| crystal | space group | theory | cell volume per atom [A^3/atom] |
|---|---|---|---|
| La$_6$CoPt$_2$ | P2$_1$/c | r²SCAN | 30 |